Computed values

Q: What does HSE06 give for a (001) slab of pyroxene CoSrGe₂O₆ (slab thickness = 7.9 Å)?
A: The magnetization M is 0.30 μB per atom.

Q: What does PBEsol give for Ag2Cd4InGaSe8 (space group Amm2)?
A: The mixing enthalpy with respect to I4̄2m AgCd₂GaSe₄ and I4̄2m AgCd₂InSe₄ is 2.791 meV per atom.

Task: estimate the r²SCAN result for a neutral Y vacancy in YCu6O8 (space group Fm-3m) (60-atom cell).
Answer: density of states within about 0.4 eV of the Fermi energy 0.476 states/eV per atom

Task: estimate the r²SCAN result for a substitutional calcium impurity at the lithium site in RuBa₂LiO₆ (space group R3̄m, no. 166) (1 in every 4 substituted).
Answer: density of states within about 0.4 eV of the Fermi energy 0.375 states/eV per atom, spin polarisation of the electronic states near the Fermi level 82.60 %, total spin moment per cell 5 μ_B and highest spin magnetic moment among all atomic sites 0.974 μ_B